We ran transition-state theory with Eckart tunneling on PW6B95-D3(BJ)//ωB97X-D3(BJ) on the gas-phase ligand exchange Ir(MeCp)(cod) + Al(CH3)3 → Ir(CH3)(cod) + Al(MeCp)(CH3)2 (cod: 1,5-cyclooctadiene) (remark: not checked against measurements; in ωB97M-V at 300 °C it's limited by the products' separation, so only an upper bound; part of the path wasn't followed, so the barrier may be higher) and found that its log10 k_HPL at 100 °C (k in cm³/molecule/s) is -31.8, its log10 k_HPL at 200 °C (k in cm³/molecule/s) is -26.8, its log10 k_HPL at 300 °C (k in cm³/molecule/s) is -23.5 and its log10 k_HPL at 400 °C (k in cm³/molecule/s) is -21.2. We ran DFT (r2SCAN) on a suspended (100)-oriented film, 0.75 nm in thickness, of RuAl (ruthenium aluminide) (Pm3̄m) (thickness 5 atomic layers, two Al-terminated surfaces, plus an ordered top-side Cl adlayer, areal density 5.6 at./nm², T = 300 K, I ∥ [011]) (remark: not checked against measurements) and found that its ballistic-limit G/W is 6.00 G₀/nm, its ballistic conductance per unit area is 0.623 ×10¹⁵ S/m², its (G_bal/A)/(G_bal/A)_bulk is 0.458, its bulk-normalized conductivity (CRTA, same τ as bulk) is 0.432 and its ballistic conductance ratio G/G_clean (same crystallographic direction) is 1.31. We ran optB88-vdW//r²SCAN+rVV10 on the reaction O-H* + HfCpCl3 → O-HfCl3* + CpH (HfCpCl3 = trichloro(cyclopentadienyl)hafnium) at a full inhibitor layer of (dimethylamino)trimethylsilane (bound by SiMe3(NMe2) + H* → SiC3H9* + C2H7N; 2.5 per nm²) on amorphous HfO₂ surface with an OH density of 6.7 nm⁻² (in-plane cell area 1.19 nm²) (remark: not checked against measurements; one patch of a glass that a learned potential made) and found that its ΔETS (vs. separated reactants) is 0.80 eV, its reaction barrier from the adsorbed state is 1.73 eV, its inhibitor-induced shift in transition-state energy (inhibited minus uninhibited surface, each at its best site) is 1.97 eV, its final-state energy with products adsorbed, relative to reactants at infinite separation is -0.45 eV and its reaction energy from the separated reactants to the separated products is -0.40 eV. When Si-Si scission by F⁻(aq) (Si model cluster: Si(OH)F₂-SiH₃) (explicit solvation by 3 further H2O, 1 mol dm⁻³ etchant, by an associative mechanism) is calculated with ωB97M-V/SMD//B3LYP-D4 (remark: this method missed its lab check), the gas-phase electronic energy component of the Gibbs free energy of activation at 25 °C is 66.1 kJ/mol, the continuum solvation component of the Gibbs free energy barrier at 25 °C is 14.3 kJ/mol, the zero-point energy contribution to the Gibbs free energy of activation at 25 °C is -8.6 kJ/mol, the thermal correction to ΔH‡ at 25 °C (ZPE not included) is -0.7 kJ/mol and the -TΔS term in the Gibbs free energy barrier at 25 °C is 0.5 kJ/mol. We ran ωB97M-V//ωB97X-D3(BJ) on the gas-phase electron-impact dissociative ionization OsO₂F + e⁻ → F⁺ + OsO₂ + 2e⁻ (remark: not checked against measurements) and found that its thermochemical threshold at 0 K is 22.44 eV. We ran r²SCAN molecular dynamics on one impact of a neutral 50 eV Ar atom on pristine Si(100) in the p(2×2) asymmetric-dimer structure (θ = 0° from the surface normal, impact parameter b = 1.79 Å (Si, top layer) and 0.84 Å (Si, depth 1.4 Å), T_slab = 0 K, depth = 0 at the topmost host atom, negative above) (remark: one trajectory, not a mean) and found that its projectile depth at 27.3 fs is 0.54 Å, its projectile depth at 74.9 fs is 2.10 Å, its projectile depth at 207 fs is 1.98 Å, its projectile depth at 279 fs is -0.12 Å and its projectile depth at 357 fs is -2.56 Å. When intact adsorbed PhSH on OH-terminated amorphous SiO₂ (4.1 OH nm⁻²) (coverage = 0.69/nm2) is calculated with r²SCAN on r²SCAN+rVV10 geometries (remark: one small patch, and a learned potential made the glass; the surface is metastable, as it has a lower form), the ΔVL on adsorption with respect to the adsorbate-free substrate is 0.07 eV. We ran PBEsol on r²SCAN+rVV10 geometries on a slab model of the antipolar orthorhombic Pbca ZrO₂ (201) surface (free-standing, 7 cation layers) (indexing cell: 10.1 × 5.3 × 5.1 Å, adsorbates: none) (remark: not checked against measurements) and found that its E_surf (mean of both faces) is 1.43 J/m^2, its ΔE_tot w.r.t. the bulk P21/c phase is 521.2 meV per cation, its bulk energy of the parent phase with respect to monoclinic P21/c bulk is 41.0 meV per cation and its magnitude of the vacuum potential step across the slab is 0.00 eV. When the Al–vacancy complex (Al_Ti–V_O) in anatase (titanium dioxide) (global-minimum configuration found for each charge state) is calculated with DD-r²SCAN (remark: not checked against measurements), the (2+/+) defect level above the top of the valence band is 0.79 eV, the pressure coefficient of the energy separation from the VBM up to the (+2/+1) level is -11 meV/GPa and the d(EC − ET)/dp, +2/+1 level is 10 meV/GPa. We ran hybrid DFT (HSE06) on a N atom occupying an O lattice site in theta-alumina (global-minimum configuration found for each charge state) (remark: not checked against measurements) and found that its lowest eigenvalue of the elastic dipole tensor in charge state -1, with the Fermi level at the VBM (positive for lattice expansion) is 3.2 eV, its elastic dipole tensor, middle principal component, q = -1, EF at VBM, positive if the defect expands the lattice is 4.5 eV and its largest principal elastic dipole component, q = -1, Fermi level referenced to and set at the VBM (positive sign for lattice dilation) is 5.5 eV. When gaseous GaCl3(OMe2) (name: trichloro(dimethyl ether)gallium) is calculated with binary-encounter-Bethe (BEB) theory on Hartree-Fock orbitals with an ωB97M-V threshold (remark: not checked against measurements), the Maxwell-averaged electron ionisation rate coefficient ⟨σv⟩ at Te = 2 eV is 2.4e-16 m³/s, the Maxwell-averaged electron ionisation rate coefficient ⟨σv⟩ at Te = 3 eV is 2.6e-15 m³/s, the Maxwell-averaged electron ionisation rate coefficient ⟨σv⟩ at Te = 5 eV is 2e-14 m³/s and the Maxwell-averaged electron ionisation rate coefficient ⟨σv⟩ at Te = 10 eV is 1.2e-13 m³/s. We ran r²SCAN+rVV10 on a 5-atom Ta cluster on bare θ-TaN(0001), ending in Ta (non-reacted adsorption configuration) (remark: this method missed its lab check; the program warned about an electronic state; the slab's magnetism may be an artefact) and found that its energy of the heaped or upright form less the flat-lying form is 1.26 eV. When V₅SiB₂ T2 phase (at the r2SCAN equilibrium geometry) is calculated with PBEsol + Boltzmann transport with a constant mean free path (remark: not checked against measurements), the [ρ(B) − ρ(0)]/ρ(0) (orbital, B ⊥ J, mean of three axes, Bλ = 100 T nm) is 2.1 %, the [ρ(B) − ρ(0)]/ρ(0) (orbital, B ⊥ J, mean of three axes, Bλ = 1000 T nm) is 52 %, the three-axis-averaged longitudinal orbital magnetoresistance at Bλ = 100 T·nm is 0.67 % and the three-axis-averaged longitudinal orbital magnetoresistance at Bλ = 1000 T·nm is 11 %. We ran HSE06 on r²SCAN geometries on an In atom (with a share of the trapped electrons; neighbours O at 2.10, 2.15, 2.19 and 2.31 Å; nearest metal In at 2.80 Å; 2.64 Å from the defect) at interstitial H (charge -1; as a hydroxyl; nearest metals Ga at 2.4 Å, In at 2.6 Å, Zn at 2.9 Å, Ga at 3.1 Å and Ga at 3.3 Å) in amorphous indium gallium zinc oxide with an atomic ratio of In:Ga:Zn = 1:1:2 (remark: such values missed their lab check, which had only other elements; a learned potential made the glass; metals trap two of the electrons, and in HSE06 such forms are almost never as stable as charge +1; includes a lasting rearrangement of the glass) and found that its ¹¹⁵In quadrupolar coupling constant C_Q is -202 MHz and its η (EFG) is 0.81. When the reaction AlH3(N(CH3)3)* → AlH3* + N(CH3)3* on Mo(110) precovered with 10.7 F per nm² (1.12 nm² cell) is calculated with harmonic transition-state theory on rev-vdW-DF2 (remark: this method missed its lab check on clean surfaces' barriers; the layer rearranges into a higher form than its reference, and a lower one may exist; an adsorbed state may be short-lived; it may split as it lands; the layer has a lower arrangement that the search missed; the barrier may be too high, as the path starts above the reactants' lowest state; only an estimate, as no saddle converged; may be too fast, as any rise to the separated fragments isn't counted), the log10 k_fwd (s⁻¹) at 200 °C is -5.4, the log10 k_fwd (s⁻¹) at 300 °C is -2.1 and the log10 k_fwd (s⁻¹) at 400 °C is 0.2. When the reaction Ru(Me-amd)* → Ru(CH3NC(CH3)NCH2)* + H* on Ru(0001) (Me-amd: N,N'-dimethylacetamidinate) is calculated with harmonic transition-state theory on r²SCAN+rVV10//rev-vdW-DF2 (remark: the same calculation in rev-vdW-DF2 missed its lab check on barriers), the log10 k_fwd (s⁻¹) at 200 °C is 11.2, the log10 k_fwd (s⁻¹) at 300 °C is 11.4, the log10 k_fwd (s⁻¹) at 400 °C is 11.6 and the log10 kb (s⁻¹ per site, unit coverages) at 300 °C is 5.4. We ran ωB97M-V/C-PCM//B3LYP-D4 on the aqueous-phase reaction between HCl and Ta(O)(OH)₂(OTa(O)(OH)₂) producing Ta(O)Cl(OH)₂ and Ta(O)(OH)₃ (solutes in molecular (undissociated) form, 1 M in pure water, implicit solvation only) (remark: checked against only a few measurements) and found that its Gibbs free energy of reaction at 25 °C is -8.8 kJ/mol. When the reactant complex of the gas-phase reaction HfCpCl3 + Si(NH2)4 → Hf(NH2)CpCl2 + SiCl(NH2)3 (singlet; second reactant: a molecular model of an amino group; surface modeled: silicon nitride) is calculated with ωB97M-V//ωB97X-D3(BJ) (remark: not checked against measurements), the relative enthalpy at 298 K (vs. separated reactants) is -130.7 kJ/mol. When the gas-phase reaction SiCl3I → SiCl2I + Cl is calculated with a collision-limit estimate on ωB97M(2)//PBE0-D3(BJ) (remark: not checked against measurements), the log10 of the upper-bound first-order rate constant (s⁻¹) in the high-pressure limit at 200 °C is -31.4, the log10 of the upper-bound first-order rate constant (s⁻¹) in the high-pressure limit at 300 °C is -22.8 and the log10 of the upper-bound first-order rate constant (s⁻¹) in the high-pressure limit at 400 °C is -16.8. When perovskite SrTiO₃ with 5 Ti replaced by Hf in a supercell of 8 formula units (quasi-random site occupation (one cell), zero-stress geometry) is calculated with r²SCAN+rVV10 (remark: not checked against measurements), the total energy minus the combined energy of 0.375 SrTiO₃ and 0.625 SrHfO₃, each in the perovskite structure is 61.8 meV per formula unit. We ran DFT (r2SCAN) on a H interstitial defect in beta-silicon nitride (in the lowest-energy configuration along its migration path) (remark: not checked against measurements) and found that its ΔV_rel (q = +1, EF = EV) is 2.0 Å³ and its trace of the relaxation volume tensor for q = +1, EF at the CBM is 4.3 Å³. When a Cl atom occupying a S lattice site in 2H-molybdenum disulfide (P6₃/mmc) (2H polytype, at the measured lattice, charge +1, atom: S with 3 Mo at 2.40 Å, 3.1 Å from the defect) is calculated with PBEsol ΔSCF on r²SCAN geometries (remark: such values missed their lab check, which had only other elements), the S 2p binding energy shift with respect to the pristine bulk is 0.45 eV. We ran dielectric-dependent range-separated hybrid r²SCAN on Co substituting for N in free-standing single-layer h-BN and found that its ground-state charge for electron chemical potential at midgap is 0.00 e, its most positive thermodynamically stable charge is 1 e and its lowest stable charge state is -1 e. When the reaction Hf(HCOO)2* + HCOOH(g) → Hf(HCOO)3* + H* (on O) at a top Hf atom (originally bonded to 6 O) on bare monoclinic HfO2(-111) (1.31 nm² cell) is calculated with ωB97M-V//r²SCAN+rVV10 (remark: not checked against measurements; a state may be metastable), the reaction energy of ligand uptake is -1.93 eV.